- cyclo[CH(SiI2)CHCHCHCH](ads) → cyclo[CH(SiI)CHCHCHCH](ads) + I(ads) over Si-terminated NbSi2 (10-12): harmonic transition-state theory on r2SCAN+rVV10//rev-vdW-DF2 (remark: the same calculation in rev-vdW-DF2 missed its lab check on barriers) log10 of the backward rate constant in s⁻¹ (300 °C, per site at unit coverages) 8.0
- bond scission of adsorbed AlHBr that gives AlBr* and H* on molybdenum (110): harmonic transition-state theory on optB88-vdW//rev-vdW-DF2 (remark: the same calculation in rev-vdW-DF2 missed its lab check on barriers) log10 of the backward rate constant in s⁻¹ (300 °C, per site at unit coverages) 10.4
- dissociation of adsorbed CCN into C2* and N* on Si-terminated t-MoSi2(112) (tetragonal): harmonic transition-state theory on optB88-vdW//rev-vdW-DF2 (remark: the same calculation in rev-vdW-DF2 missed its lab check on barriers; the surface itself rearranges; a much lower path may exist) log10 of the backward rate constant in s⁻¹ (300 °C, per site at unit coverages) 0.8
- the reaction SiF3N(CH3)2* → SiF2N(CH3)2* + F* on Si-terminated C54-TiSi2(111): harmonic transition-state theory on RPBE//rev-vdW-DF2 (remark: the saddle is mainly another motion than the bond's breaking) log10 of the backward rate constant in s⁻¹ (300 °C, per site at unit coverages) 0.9, log10 of the reaction probability per collision from the gas (300 °C) -17.8
- bond scission of adsorbed RuHCl(CO)3 that gives RuCl(CO)3* and H* on ruthenium (0001): harmonic transition-state theory on RPBE//rev-vdW-DF2 log10 of the backward rate constant in s⁻¹ (300 °C, per site at unit coverages) 8.5
- dissociation step *CCCC → *CCC + *C on the Si-terminated (10-12) facet of TaSi2: harmonic transition-state theory on RPBE//rev-vdW-DF2 (remark: the surface itself rearranges; a lower minimum than the products' lies just after the saddle) log10 of the backward rate constant in s⁻¹ (300 °C, per site at unit coverages) 3.0
- the reaction Cu(hfac)2* → Cu(hfac)* + hfac* on Al-terminated θ-CuAl2(001), hfac: hexafluoroacetylacetonate: harmonic transition-state theory on r2SCAN+rVV10//rev-vdW-DF2 (remark: the same calculation in rev-vdW-DF2 missed its lab check on barriers; the surface itself rearranges; it probably has a faster way to split) log10 of the backward rate constant in s⁻¹ (300 °C, per site at unit coverages) -0.3
- the reaction Rh(MeCp)(chd)* → Rh(cyclo[CH2CHCHCHCHCH])(MeCp)* + H* on Rh(211), chd: 1,3-cyclohexadiene: harmonic transition-state theory on RPBE//rev-vdW-DF2 (remark: a bond is so stretched that an adsorbate may be little more than its pieces; DFT didn't follow the whole path) log10 of the backward rate constant in s⁻¹ (300 °C, per site at unit coverages) -6.1